Relaxed structures from a DFT study of these cases:
- interstitial Ar in RuO2 (P42/mnm)
- a neutral O vacancy in RuO2 (P42/mnm)
- Ar trapped at a vacancy of O in RuO2 (P42/mnm)
- a neutral Ru vacancy in RuO2 (P42/mnm)
- Ar trapped at a vacancy of Ru in RuO2 (P42/mnm)
- Ar migration by the interstitial mechanism in RuO2 (P42/mnm)

They can include metastable forms, forms that only their symmetry keeps from distorting, and reference structures, such as a clean host or a free molecule. Many lattices were held, and may come from another functional. Learned potentials proposed many of the starting structures, and made any amorphous part.

A supercell (1 Ar, 96 O and 48 Ru atoms), relaxed in r2SCAN:
145
Lattice="8.9758 8.9758 0 -8.9758 8.9758 0 0 8.9758 9.3422" pbc="T T T"
O -1.325 3.115 0.017
O -3.167 5.881 0.005
O -1.414 7.62 0.004
O 3.134 7.612 0.009
Ru 0.001 8.943 0
Ru 4.492 9 0.008
O 1.353 10.336 0.01
O 5.868 10.358 0.014
O -1.33 12.082 0.003
O 3.105 12.091 0.01
Ru 4.484 13.442 0.016
Ru 0.006 13.488 0.001
O 1.392 14.835 0.011
O 0.879 4.176 1.558
O 3.56 5.277 1.558
O -0.96 5.445 1.558
Ru 2.254 6.744 1.559
Ru -2.326 6.774 1.557
O 0.878 8.09 1.557
O 5.357 8.116 1.558
O -3.65 8.152 1.558
O -0.838 9.803 1.557
O 8.096 9.781 1.558
O 3.612 9.865 1.558
O -5.186 9.977 1.558
Ar -7.587 10.981 1.558
Ru -2.146 11.169 1.558
Ru 2.22 11.22 1.558
Ru 6.756 11.221 1.558
Ru -5.447 11.891 1.558
O -3.581 12.55 1.558
O 0.871 12.607 1.558
O 5.385 12.587 1.558
O -0.88 14.347 1.559
O 3.618 14.335 1.558
Ru -2.269 15.701 1.557
Ru 2.267 15.713 1.558
O 0.851 17.051 1.558
Ru -0.038 4.599 3.124
O -1.414 7.62 3.11
O 3.134 7.612 3.107
Ru 0.001 8.943 3.114
Ru -4.484 9.016 3.139
Ru 4.492 9 3.109
O 1.352 10.336 3.105
O -3.075 10.353 3.127
O 5.868 10.358 3.103
O -1.33 12.081 3.114
O 3.105 12.091 3.106
O 7.652 12.09 3.099
Ru 4.484 13.442 3.1
Ru 0.006 13.488 3.117
O -3.123 14.847 3.124
O 1.392 14.835 3.105
O 5.809 14.856 3.109
O -1.408 16.548 3.123
O 3.103 16.62 3.121
O 1.374 5.942 3.154
Ru -4.444 13.51 3.224
Ru -0.044 17.858 3.169
O -5.806 12.096 3.421
O 1.236 19.057 3.63
Ru 2.214 11.22 4.642
O 5.384 12.585 4.649
O 0.863 8.08 4.671
O -0.884 9.827 4.664
O 3.608 9.867 4.652
Ru -2.207 11.226 4.683
O -8.125 12.621 4.666
O -3.542 12.626 4.733
O 0.87 12.616 4.67
O -0.879 14.339 4.681
O 3.617 14.331 4.652
O -5.325 14.38 4.726
O 8.047 14.379 4.684
Ru -6.711 15.734 4.684
Ru -2.279 15.696 4.69
Ru 2.259 15.696 4.673
Ru 6.678 15.726 4.661
O 0.779 16.915 4.746
O -3.624 17.091 4.669
O 5.337 17.092 4.674
O -0.982 18.724 4.723
O 3.626 18.824 4.722
Ru -2.221 20.19 4.664
Ru 2.17 20.134 4.765
O -1.429 7.587 6.205
Ru -0.047 8.912 6.204
O 1.325 10.315 6.159
O -3.116 10.37 6.237
O -5.879 12.092 6.246
O -1.336 12.086 6.249
O 3.096 12.092 6.211
Ru -0.007 13.488 6.238
Ru 4.494 13.452 6.187
O -7.58 14.818 6.215
O -3.145 14.84 6.25
O 1.396 14.818 6.243
O 5.83 14.84 6.208
O -5.85 16.603 6.241
O 3.126 16.603 6.218
Ru -4.482 17.98 6.211
Ru 4.494 17.98 6.247
O -3.117 19.346 6.222
O -1.336 21.062 6.21
Ru -0.007 22.464 6.221
Ru -4.482 13.452 6.27
O -1.429 16.564 6.252
Ru -0.048 17.889 6.253
O 1.324 19.29 6.299
O -0.982 9.748 7.735
Ru 2.171 11.16 7.692
O 3.651 14.381 7.732
O -8.196 16.916 7.712
O -5.35 18.825 7.736
O -3.542 21.603 7.724
Ru -2.22 11.214 7.795
O -3.592 12.585 7.808
O 0.851 12.621 7.792
O -5.358 14.33 7.806
O -0.93 14.38 7.774
Ru -6.717 15.695 7.785
Ru -2.298 15.727 7.796
Ru 2.265 15.734 7.774
Ru 6.697 15.697 7.767
O -3.64 17.092 7.784
O 0.863 17.055 7.786
O 5.352 17.091 7.789
O -0.884 18.803 7.793
O 3.608 18.843 7.806
Ru -2.208 20.202 7.775
Ru 2.214 20.196 7.816
O 0.871 21.592 7.789
O -0.879 23.316 7.778
O 1.237 10.082 8.828
O 3.169 12.098 9.037
Ru 4.532 13.51 9.234
Ru -0.038 13.575 9.334
O 5.853 14.847 9.333
O 1.374 14.918 9.305
O 7.568 16.549 9.334
O -5.873 16.62 9.337
Ru 8.933 17.859 9.287
Ru -4.485 17.992 9.32
O -3.076 19.329 9.331

A supercell (1 Ar, 96 O and 48 Ru atoms), relaxed in r2SCAN:
145
Lattice="8.9758 8.9758 0 -8.9758 8.9758 0 0 8.9758 9.3422" pbc="T T T"
O -1.401 3.089 -0.001
Ru 2.413 4.358 0
Ru -4.469 4.478 -0.001
Ru -0.145 4.492 0
O -3.125 5.871 0
O 1.222 5.995 0
O 5.843 6.499 -0.001
O -1.374 7.606 -0.001
O 3.117 7.616 0
O 7.702 7.701 -0.001
Ru -4.494 8.94 0
Ru -8.893 9.015 -0.001
Ru 0.022 8.952 -0.001
Ru 4.465 9.019 0.001
O -3.083 10.284 0
O -7.561 10.372 0
O 1.355 10.364 0
O 5.857 10.36 -0.001
O -5.529 11.73 0
O -1.338 11.998 0
O 3.11 12.109 0
Ar -3.591 13.367 0.003
Ru -0.04 13.475 0
O 1.343 14.831 -0.001
O 0.916 3.679 1.538
O 0.857 12.618 1.543
O -0.932 14.348 1.54
O 3.435 5.231 1.555
O -0.933 5.36 1.577
Ru -2.264 6.751 1.569
Ru 2.244 6.786 1.589
O -3.632 8.088 1.562
O 0.903 8.134 1.579
O 5.363 8.228 1.59
O -5.364 9.777 1.592
O -0.851 9.803 1.572
O 3.588 9.878 1.555
O 8.142 9.865 1.552
Ru -2.209 11.125 1.599
Ru -6.674 11.187 1.559
Ru 6.738 11.205 1.566
Ru 2.22 11.251 1.552
O 5.38 12.591 1.565
O 3.624 14.314 1.562
Ru 2.251 15.671 1.553
Ru -2.221 15.843 1.564
O 0.932 17.097 1.556
O -3.497 12.323 2.011
Ru -0.015 4.528 3.131
O 1.327 5.915 3.131
O -1.373 7.595 3.14
O 3.137 7.604 3.116
Ru -4.505 8.937 3.138
Ru 0.024 8.957 3.135
Ru 4.466 9.017 3.119
O 1.36 10.368 3.113
O 5.858 10.358 3.122
O -5.859 12.049 3.146
O -1.27 12.006 3.149
O 3.115 12.105 3.104
O 7.631 12.087 3.113
Ru -4.473 13.391 3.1
Ru -0.027 13.472 3.103
Ru 4.506 13.456 3.121
O 1.348 14.836 3.11
O -3.158 14.88 3.055
O 5.841 14.861 3.136
O 3.13 16.539 3.118
O -1.312 16.621 3.128
Ru 0.052 17.966 3.103
O 1.371 19.36 3.107
O -3.045 10.196 3.185
O -5.36 14.303 4.631
Ru -2.255 15.72 4.636
O -3.629 17.071 4.637
O -0.833 18.814 4.643
O 0.916 8.115 4.687
O -0.832 9.838 4.699
O 3.582 9.853 4.676
Ru -2.205 11.182 4.682
Ru 2.226 11.248 4.658
O -8.094 12.635 4.679
O -3.58 12.592 4.684
O 0.883 12.636 4.664
O 5.395 12.592 4.658
O -0.913 14.325 4.652
O 3.615 14.303 4.71
O 8.063 14.325 4.689
Ru -6.723 15.691 4.673
Ru 2.252 15.691 4.668
Ru 6.722 15.719 4.705
O 0.915 17.09 4.654
O 5.346 17.071 4.705
O 3.581 18.828 4.666
Ru -2.205 20.159 4.66
Ru 2.226 20.224 4.684
O -1.312 7.645 6.213
Ru 0.052 8.99 6.238
O -3.118 10.357 6.219
O 1.371 10.384 6.235
O 3.117 12.049 6.196
O -5.861 12.105 6.238
O -1.345 12.087 6.228
Ru 4.502 13.391 6.242
Ru -4.469 13.456 6.22
Ru -0.015 13.504 6.211
O -7.627 14.835 6.23
O -3.135 14.86 6.205
O 1.327 14.891 6.212
O -5.845 16.539 6.223
O -1.374 16.571 6.202
O 3.137 16.579 6.226
Ru -4.504 17.913 6.204
Ru 0.024 17.932 6.206
Ru 4.465 17.991 6.223
O -3.046 19.174 6.157
O 1.359 19.344 6.229
O -1.272 20.983 6.194
Ru -0.028 22.447 6.239
O 5.818 14.88 6.287
O -3.498 21.301 7.334
Ru -2.21 20.102 7.744
O -0.834 9.865 7.789
Ru -2.238 11.204 7.775
Ru 2.302 11.187 7.784
O -3.596 12.59 7.776
O 0.916 12.655 7.804
O 3.436 14.208 7.788
O -5.352 14.313 7.778
O -0.933 14.335 7.764
Ru -6.725 15.671 7.787
Ru -2.264 15.726 7.773
Ru 2.244 15.762 7.754
Ru 6.755 15.843 7.777
O -8.043 17.097 7.785
O -3.632 17.064 7.779
O 0.903 17.11 7.763
O 5.362 17.204 7.752
O -5.364 18.753 7.75
O -0.852 18.779 7.769
O 3.588 18.853 7.788
Ru 2.22 20.227 7.79
O 0.857 21.594 7.798
O -0.932 23.325 7.802
O -5.849 16.536 9.341

A supercell (1 Ar, 96 O and 48 Ru atoms), relaxed in r2SCAN:
145
Lattice="8.9758 8.9758 0 -8.9758 8.9758 0 0 8.9758 9.3422" pbc="T T T"
O -1.365 3.152 0.028
Ru 0.052 4.502 0.001
Ru 4.468 4.486 0.003
O -3.137 5.834 0.006
O -5.838 7.629 0.008
Ru 4.509 8.978 0.002
Ru 8.926 8.961 0.002
O -7.61 10.312 0.028
O 1.382 14.853 0
O 1.026 3.713 1.499
O -0.834 5.395 1.54
Ru 2.253 6.77 1.544
O -3.579 8.096 1.548
O -5.247 9.842 1.521
O 7.956 9.753 1.503
O 5.245 12.595 1.519
O 3.581 14.343 1.548
Ru -2.252 15.67 1.544
O 0.835 17.043 1.54
O 3.6 5.365 1.558
Ru -2.249 6.703 1.558
O 0.861 8.116 1.552
O 5.376 8.098 1.557
O -0.887 9.85 1.558
O 3.616 9.839 1.556
Ru -6.633 11.158 1.552
Ru -2.232 11.245 1.555
Ru 2.232 11.194 1.553
Ru 6.633 11.281 1.552
O -3.616 12.6 1.557
O 0.888 12.589 1.557
O -0.86 14.325 1.551
Ru 2.25 15.736 1.56
Ru 0.05 4.604 3.115
O 1.398 5.929 3.114
O -1.376 7.586 3.114
O 3.127 7.617 3.115
Ru -4.431 8.962 3.114
Ru -0.023 8.972 3.115
Ru 4.504 8.971 3.114
O 1.358 10.332 3.114
O -3.09 10.363 3.115
O 5.799 10.395 3.114
O -5.8 12.043 3.115
O -1.358 12.108 3.115
O 3.092 12.077 3.114
O 7.112 12.498 3.109
Ru -4.504 13.468 3.115
Ru 0.024 13.468 3.114
Ru 4.434 13.477 3.114
O -3.127 14.823 3.114
O 5.827 14.841 3.114
O 1.378 14.852 3.115
O -1.399 16.516 3.113
O 3.149 16.576 3.115
Ru -0.043 17.838 3.115
O 1.844 18.921 3.11
Ar -0.003 20.209 3.146
O -0.834 5.395 4.689
Ru 2.253 6.77 4.686
O -3.579 8.096 4.681
O 0.861 8.116 4.678
O -5.247 9.84 4.707
O -0.887 9.85 4.672
O 3.616 9.839 4.672
Ru -6.628 11.157 4.679
Ru -2.231 11.245 4.676
Ru 2.233 11.194 4.674
Ru 6.628 11.28 4.677
O -3.615 12.6 4.673
O 0.888 12.589 4.672
O 5.246 12.597 4.709
O -7.933 12.708 4.735
O -5.376 14.341 4.673
O -0.86 14.325 4.677
O 3.582 14.343 4.681
Ru -2.252 15.67 4.683
Ru 2.251 15.736 4.671
Ru 6.727 15.679 4.669
O 0.834 17.043 4.689
O -3.6 17.074 4.672
O -1.034 18.712 4.731
O -1.38 7.586 6.23
Ru -0.028 8.973 6.233
O 1.356 10.331 6.234
O -3.084 10.368 6.243
O -5.835 12.072 6.246
O -1.355 12.108 6.234
O 3.086 12.072 6.243
Ru -4.507 13.462 6.227
Ru 0.029 13.467 6.232
Ru 4.427 13.462 6.247
O -3.129 14.811 6.235
O 5.84 14.81 6.222
O 1.382 14.853 6.23
O -1.377 16.533 6.248
O -5.846 16.605 6.237
O 3.138 16.604 6.223
Ru -0.051 17.935 6.229
Ru -4.468 17.954 6.227
Ru 4.55 17.953 6.246
O -3.138 19.342 6.246
O 1.364 19.288 6.199
O -1.363 21.102 6.198
Ru 0.053 22.456 6.229
O -7.598 14.883 6.25
O -0.892 9.855 7.793
Ru 2.237 11.186 7.798
Ru -2.235 11.253 7.799
O -3.629 12.601 7.787
O 0.893 12.585 7.792
O -0.859 14.322 7.794
O -5.384 14.355 7.773
O 3.592 14.354 7.799
Ru -6.73 15.749 7.796
Ru -2.245 15.666 7.793
Ru 2.246 15.748 7.778
Ru 6.731 15.667 7.777
O -8.116 17.093 7.795
O -3.591 17.061 7.773
O 0.861 17.093 7.779
O 5.385 17.061 7.798
O -5.345 18.815 7.787
O -0.893 18.83 7.779
O 3.631 18.814 7.784
Ru -2.235 20.229 7.773
Ru 2.236 20.162 7.772
O -3.629 21.576 7.785
O 0.893 21.561 7.778
O -0.86 23.298 7.778
O 1.379 14.88 9.324
O -1.38 16.562 9.341
O 3.13 16.605 9.336
Ru -0.028 17.948 9.339
Ru -4.426 17.954 9.325
O -3.084 19.344 9.328
O 1.355 19.307 9.337
O 5.84 19.34 9.327
O -5.838 21.049 9.327
O 3.085 21.047 9.328
O -1.354 21.084 9.338
Ru 0.029 22.443 9.339
Ru 4.427 22.437 9.324
O -3.129 23.786 9.336
O -1.378 25.512 9.324

A supercell (1 Ar, 96 O and 48 Ru atoms), relaxed in r2SCAN:
145
Lattice="8.9758 8.9758 0 -8.9758 8.9758 0 0 8.9758 9.3422" pbc="T T T"
O -1.383 3.152 0.01
Ru 0.042 4.477 0.011
Ru 4.472 4.487 0.001
O -3.142 5.822 0.014
O -5.833 7.637 0.01
O -1.377 7.578 0.001
Ru 8.939 8.992 0.016
O -7.595 10.316 0.011
O -5.852 12.082 -0.001
O 1.379 14.859 -0.001
O -0.819 5.409 1.54
Ru 2.251 6.77 1.544
O -3.578 8.097 1.542
O 0.861 8.119 1.548
O -5.262 9.852 1.521
Ru 2.232 11.191 1.548
Ru 6.671 11.292 1.548
O 5.234 12.575 1.506
O -0.861 14.322 1.547
O 3.578 14.34 1.545
Ru -2.25 15.671 1.544
O 0.84 17.036 1.539
O 0.919 3.593 1.574
O 3.602 5.366 1.558
Ru -2.249 6.703 1.559
O 5.374 8.097 1.554
O -0.891 9.847 1.554
O 3.613 9.835 1.551
O 8.065 9.88 1.585
Ru -6.675 11.155 1.55
Ru -2.233 11.248 1.55
O -3.613 12.605 1.556
O 0.889 12.59 1.552
Ru 2.252 15.732 1.557
O 7.18 12.496 2.991
O 1.681 19.029 3.039
Ru 0.06 4.608 3.103
O 1.392 5.94 3.098
O -1.377 7.591 3.111
O 3.126 7.625 3.11
Ru -4.436 8.965 3.102
Ru -0.026 8.978 3.112
Ru 4.506 8.971 3.113
O 1.36 10.333 3.112
O -3.096 10.364 3.109
O 5.806 10.392 3.1
O -5.801 12.044 3.107
O -1.36 12.106 3.113
O 3.092 12.075 3.107
Ru -4.507 13.47 3.116
Ru 0.024 13.462 3.111
Ru 4.437 13.471 3.097
O -3.125 14.819 3.11
O 1.381 14.844 3.11
O 5.834 14.834 3.109
O -1.396 16.502 3.099
O 3.139 16.586 3.11
Ru -0.034 17.815 3.1
Ar -0.09 20.233 3.802
O -0.823 5.403 4.681
Ru 2.251 6.784 4.685
O -3.589 8.093 4.673
O 0.857 8.127 4.676
O -5.285 9.819 4.684
O 3.623 9.84 4.67
O -0.889 9.857 4.67
Ru -6.602 11.181 4.686
Ru -2.241 11.245 4.672
Ru 2.239 11.195 4.67
Ru 6.602 11.263 4.68
O -3.623 12.601 4.672
O 0.886 12.582 4.669
O 5.271 12.603 4.691
O -0.857 14.316 4.675
O 3.598 14.34 4.672
O -5.371 14.355 4.672
Ru -2.253 15.66 4.683
Ru 2.253 15.723 4.668
Ru 6.731 15.682 4.667
O 0.833 17.022 4.68
O -3.607 17.062 4.671
O -7.764 12.89 4.765
O -1.172 18.49 4.771
O -1.381 7.6 6.228
Ru -0.03 8.986 6.234
O 1.368 10.331 6.23
O -3.101 10.36 6.236
O -1.369 12.109 6.231
O 3.099 12.078 6.235
Ru -4.513 13.471 6.226
Ru 0.029 13.455 6.233
Ru 4.45 13.466 6.24
O -3.124 14.803 6.237
O 1.388 14.833 6.229
O 5.854 14.818 6.224
O -5.853 16.615 6.239
O 3.129 16.589 6.225
Ru -4.464 17.946 6.223
Ru -0.059 17.896 6.236
Ru 4.529 17.944 6.235
O 1.335 19.294 6.188
O -3.161 19.366 6.239
O -1.34 21.099 6.199
Ru 0.071 22.483 6.23
O -5.809 12.052 6.251
O -7.614 14.935 6.264
O -1.361 16.477 6.268
O -0.887 9.872 7.792
Ru -2.249 11.249 7.791
Ru 2.249 11.19 7.79
O -3.637 12.6 7.782
O 0.887 12.568 7.792
O -0.846 14.31 7.801
O 3.601 14.344 7.794
O -5.396 14.364 7.769
Ru -2.239 15.643 7.805
Ru 2.248 15.724 7.782
Ru 6.735 15.686 7.781
Ru -6.739 15.773 7.803
O -8.131 17.109 7.802
O -3.579 17.056 7.77
O 0.872 17.075 7.782
O 5.379 17.067 7.791
O -5.337 18.817 7.783
O -0.904 18.813 7.774
O 3.618 18.805 7.782
Ru -2.228 20.233 7.769
Ru 2.229 20.157 7.766
O -3.618 21.581 7.786
O 0.905 21.576 7.774
O -0.863 23.31 7.778
O 1.39 14.841 9.337
O 5.85 14.819 9.332
O 3.131 16.594 9.331
O 7.591 16.574 9.339
Ru -0.028 17.944 9.336
Ru -4.423 17.957 9.322
Ru 4.505 17.952 9.34
O 1.346 19.309 9.332
O 5.854 19.328 9.339
O -3.089 19.351 9.324
O 3.083 21.038 9.32
O -1.347 21.08 9.334
Ru 0.029 22.445 9.335
Ru 4.416 22.432 9.317

A supercell (1 Ar, 96 O and 48 Ru atoms), relaxed in r2SCAN:
145
Lattice="8.9758 8.9758 0 -8.9758 8.9758 0 0 8.9758 9.3422" pbc="T T T"
Ru -0.01 4.481 0
O -3.124 5.858 0
O 3.01 7.739 0.001
Ru 4.499 8.995 0.009
O 3.115 12.084 0
Ru 4.479 13.463 0.01
O 1.389 14.843 0
Ru -0.023 17.931 0.006
O 4.75 6.186 0.863
Ru -2.238 6.727 1.549
O 0.749 8.303 1.542
O 8.075 9.838 1.549
Ru -2.382 15.602 1.467
O 0.81 3.525 1.554
O -0.888 5.344 1.555
Ru 2.018 7.024 1.558
O -3.599 8.103 1.556
O 5.409 8.242 1.587
O -5.334 9.806 1.558
O -0.915 9.881 1.557
O 3.624 9.883 1.559
Ru -6.737 11.111 1.56
Ru -2.239 11.237 1.567
Ru 2.236 11.227 1.558
Ru 6.729 11.234 1.56
O -3.592 12.576 1.584
O 0.876 12.607 1.558
O 5.357 12.598 1.561
O -0.846 14.329 1.573
O 3.611 14.344 1.559
Ru 2.252 15.717 1.557
O 0.855 17.054 1.552
Ar 2.868 4.916 1.722
O -1.45 16.523 3.04
Ru -0.01 4.476 3.109
O 1.202 6.018 3.15
O -1.372 7.615 3.111
O 3.082 7.678 3.093
Ru -4.459 8.958 3.127
Ru -0.048 9.036 3.143
Ru 4.508 9.017 3.122
O -3.103 10.348 3.129
O 1.355 10.38 3.127
O 5.852 10.393 3.132
O -1.355 12.097 3.13
O 3.11 12.103 3.114
O 7.605 12.091 3.121
Ru 0.013 13.485 3.123
Ru 4.479 13.474 3.114
O -3.134 14.767 3.144
O 1.381 14.842 3.115
O 5.866 14.833 3.105
O 3.12 16.588 3.116
Ru -0.056 17.906 3.087
O 1.353 19.244 3.12
O -5.797 11.91 3.171
Ru -4.431 13.331 3.239
O -8.065 12.564 4.636
Ru -2.274 15.674 4.648
O -0.912 18.804 4.646
Ru -2.221 6.719 4.656
Ru 2.24 6.762 4.665
O 0.887 8.151 4.686
O -0.871 9.867 4.709
O 3.616 9.871 4.676
Ru -2.218 11.209 4.695
Ru 2.243 11.234 4.679
Ru 6.726 11.25 4.681
O 0.885 12.608 4.674
O 5.351 12.612 4.673
O -5.39 14.305 4.691
O -0.87 14.337 4.681
O 8.107 14.316 4.669
O 3.612 14.358 4.668
Ru 2.237 15.727 4.674
O 0.823 17.048 4.653
O -3.62 17.073 4.659
O 5.378 17.053 4.678
O 3.633 18.771 4.7
Ru 2.238 20.115 4.687
O -3.558 12.565 4.751
O -1.356 7.622 6.201
Ru 0.013 8.989 6.246
O -3.1 10.32 6.247
O 1.372 10.365 6.242
O -5.855 12.053 6.225
O 3.115 12.11 6.231
Ru 0.014 13.472 6.24
Ru 4.471 13.493 6.218
O -3.138 14.826 6.226
O 1.376 14.847 6.24
O 5.898 14.818 6.207
O -7.577 14.852 6.209
O -5.838 16.587 6.223
O -1.4 16.56 6.203
O 3.107 16.593 6.233
Ru -0.043 17.935 6.199
Ru -4.474 17.96 6.222
O -3.123 19.341 6.223
O 1.34 19.291 6.234
O -1.342 21.086 6.23
Ru 0.065 22.436 6.199
O -1.344 12.091 6.25
Ru -4.506 13.449 6.259
Ru 4.513 17.916 6.253
Ru 6.805 15.679 7.747
O -0.913 18.829 7.732
O -3.623 21.558 7.743
O -0.728 23.349 7.713
O -0.88 9.841 7.797
Ru -2.246 11.229 7.791
Ru 2.268 11.219 7.792
O -3.62 12.591 7.799
O 0.903 12.606 7.804
O -5.373 14.329 7.795
O -0.887 14.326 7.785
O 3.642 14.391 7.781
Ru -6.721 15.723 7.782
Ru -2.256 15.694 7.774
Ru 2.227 15.746 7.794
O 5.368 16.998 7.825
O -8.105 17.074 7.792
O -3.602 17.082 7.778
O 0.831 17.096 7.761
O -5.349 18.82 7.781
O 3.631 18.821 7.784
Ru -2.23 20.212 7.785
Ru 2.247 20.17 7.784
O 0.914 21.567 7.78
O -2.558 23.356 9.167
O -1.372 12.092 9.34
O 1.256 14.954 9.338
O -5.847 16.585 9.341
O -1.389 16.588 9.327
Ru -4.465 17.947 9.337
Ru -0.07 18.012 9.3
O -7.609 19.281 9.334
O -3.109 19.34 9.339
O 1.348 19.346 9.334
O 5.859 19.339 9.338
O -5.783 21.044 9.324
O -1.331 21.047 9.341
Ru 0.029 22.443 9.326
Ru -4.348 22.455 9.303
O -1.391 25.528 9.336

A supercell (1 Ar, 95 O and 48 Ru atoms), relaxed in r2SCAN:
144
Lattice="8.9758 8.9758 0 -8.9758 8.9758 0 0 8.9758 9.3422" pbc="T T T"
O -1.349 3.096 0
Ru -4.483 4.491 0
Ru 0.007 4.496 0
Ru 4.479 4.478 0
O 5.818 5.819 0
O -3.116 5.861 0
O 1.377 5.861 0
O -5.878 7.623 0
O -1.365 7.609 0
O 3.11 7.596 0
Ru -4.486 8.982 0
Ru 0.001 8.976 0
Ru 4.482 8.965 0
O 1.367 10.342 0
O 5.843 10.344 0
O -3.12 10.353 0
O -5.829 12.116 0.001
O -1.378 12.082 0
O 3.125 12.097 0
Ru -0.01 13.454 0
O 1.367 14.817 0
O -1.54 16.4 0
Ru -0.273 17.671 0
Ru -2.241 6.737 1.548
Ru 2.246 11.219 1.542
O 0.909 3.652 1.585
O -0.871 5.357 1.551
O 3.618 5.36 1.571
Ru 2.242 6.728 1.562
O -3.62 8.106 1.55
O 0.874 8.101 1.556
O 5.338 8.081 1.563
O -0.877 9.847 1.555
O 3.611 9.84 1.552
O 8.012 9.757 1.559
O -5.336 9.877 1.58
Ru -2.249 11.216 1.561
Ru 6.723 11.213 1.553
O -3.613 12.596 1.571
O 0.867 12.585 1.552
O 5.375 12.595 1.552
O -0.895 14.309 1.563
O 3.619 14.345 1.553
Ru -2.302 15.648 1.593
Ru 2.239 15.697 1.553
O 0.791 16.994 1.557
Ru -6.629 11.321 1.714
Ru -0.006 4.486 3.123
O 1.367 5.859 3.123
O -1.369 7.606 3.102
O 3.112 7.601 3.119
Ru -4.493 8.97 3.122
Ru -0.002 8.973 3.11
Ru 4.482 8.968 3.114
O -3.122 10.345 3.123
O 1.368 10.345 3.093
O 5.839 10.35 3.113
O -1.372 12.084 3.119
O 3.124 12.095 3.087
O 7.62 12.072 3.103
Ru -4.464 13.487 3.14
Ru -0.007 13.456 3.114
Ru 4.495 13.468 3.1
O 1.373 14.816 3.113
O 5.865 14.843 3.101
O -1.379 16.567 3.126
O 3.098 16.591 3.103
Ru -0.009 17.941 3.117
O -5.808 12.135 3.217
O -3.124 14.83 3.16
O 1.376 19.33 3.16
Ru 2.247 11.221 4.62
O 5.382 12.599 4.647
O 3.623 14.353 4.647
Ru -2.239 6.737 4.653
Ru 2.237 6.731 4.679
O 0.869 8.1 4.668
O -0.878 9.841 4.669
O 3.61 9.843 4.658
Ru -2.245 11.213 4.679
Ru 6.731 11.211 4.663
O -3.594 12.6 4.695
O 0.871 12.586 4.658
O -0.88 14.336 4.673
O 8.095 14.336 4.67
O -5.354 14.354 4.694
Ru -2.238 15.713 4.69
Ru 2.238 15.706 4.663
O -3.613 17.072 4.673
O 0.869 17.075 4.674
O 5.362 17.073 4.669
O -0.877 18.817 4.674
O 3.609 18.82 4.684
Ru 2.247 20.199 4.722
O 0.871 21.563 4.684
O 3.167 12.134 6.124
O -1.379 7.592 6.216
Ru -0.009 8.966 6.226
O -3.137 10.351 6.229
O 1.377 10.355 6.183
O -1.355 12.072 6.239
Ru -4.482 13.469 6.243
Ru -0.004 13.46 6.219
Ru 4.511 13.486 6.202
O -7.603 14.816 6.229
O -3.111 14.843 6.241
O 1.367 14.834 6.219
O 5.852 14.829 6.183
O -5.878 16.592 6.239
O -1.368 16.582 6.241
O 3.112 16.577 6.223
Ru -4.492 17.945 6.22
Ru -0.001 17.95 6.233
Ru 4.481 17.944 6.228
O -3.121 19.319 6.22
O 1.369 19.322 6.249
O -1.372 21.06 6.223
Ru -0.007 22.431 6.229
O -5.852 12.097 6.255
Ru 2.348 11.322 7.628
Ru 6.675 15.648 7.749
O -0.964 9.757 7.783
Ru -2.253 11.214 7.788
O -3.601 12.596 7.79
O 0.91 12.628 7.759
O -5.358 14.346 7.79
O -0.871 14.332 7.792
O 3.618 14.335 7.772
Ru -6.737 15.697 7.789
Ru -2.24 15.712 7.795
Ru 2.242 15.703 7.78
O -8.185 16.994 7.785
O -3.62 17.081 7.793
O 0.875 17.076 7.787
O 5.338 17.057 7.779
O -0.877 18.823 7.787
O 3.61 18.816 7.791
O -5.335 18.854 7.762
Ru -2.249 20.191 7.781
Ru 2.245 20.196 7.801
O -3.614 21.571 7.772
O 0.867 21.562 7.791
O -0.894 23.285 7.779
Ar 1.255 10.327 9.341
